Calculated properties

| crystal | case | theory | remark | relaxed depth of the remaining F relative to the host's highest atom, positive below [Å] | number of original slab bonds still broken between the remaining atoms after relaxation |
|---|---|---|---|---|---|
| monolayer of MoS2 | one impact of a neutral 5 eV F atom, incident along the normal, aimed at a point 0.1 Å from the highest Mo atom, on a line that passes 1.77 Å from S at the top and 1.80 Å from S at the top, slab at 0 K | r²SCAN molecular dynamics | not checked against measurements; one trajectory, not a mean | -1.8 | 0.00 |